GGA-PBEsol predicts that FeCo3Ni2 (P2/m) has a net spin moment of 1.4 μB/atom.